Simulation summary

Y4Rh3Pt [P4/mmm] / DFT (r2SCAN) / formation enthalpy: -1.00 eV per atom
Sn3Nb2Te10 [C2/m] / optB88-vdW (remark: doubtful: it includes the strain energy of another functional's geometry) / formation enthalpy: -0.18 eV per atom
ordered Cu2GeSe0.5S0.5Te2 [Cm] / DFT-PBEsol / formation enthalpy: -0.11 eV per atom
NbSi3C2Ge2 [P-4m2] / DFT-PBEsol / formation enthalpy: 0.11 eV per atom
Ag2ZnGeSe3Te [Cm] / SG4 / formation enthalpy: -0.19 eV per atom
AgPdSc2 [Fm-3m] / DFT (r2SCAN) / formation enthalpy: -0.60 eV per atom
Au3La3AsP2H3 [R3] / hybrid DFT (HSE06) (remark: doubtful: it includes the strain energy of another functional's geometry) / formation enthalpy: -0.91 eV per atom
SnCuO3 [R-3] / DFT-PBEsol / formation enthalpy: -1.16 eV per atom
Ga6N3P2As [Pmm2] / r2SCAN+D4 (remark: doubtful: it includes the strain energy of another functional's geometry) / formation enthalpy: -0.37 eV per atom
CuHfZr [I4mm] / optB86b-vdW (remark: doubtful: it includes the strain energy of another functional's geometry) / formation enthalpy: -0.16 eV per atom
Bi2CoZr3Hf3 [P-62m] / SevenNet-l3i5 (machine-learned potential) / formation enthalpy: -0.36 eV per atom
Ru5Ta2 [R-3m] / hybrid DFT (HSE06) / formation enthalpy: 0.15 eV per atom
Al2VTi3N2 [P-3m1], P-3m1 ordering, 17% unlike pairs / DFT (r2SCAN) / formation enthalpy: -1.20 eV per atom
TlLa2NaS4 [P2/m] / RPA@r2SCAN / formation enthalpy: -1.91 eV per atom
Cs3SO4Br [P-43m] / hybrid DFT (HSE06) / formation enthalpy: -1.83 eV per atom
WCuAl [Imma] / MACE-MPA-0 (machine-learned potential) / formation enthalpy: -0.06 eV per atom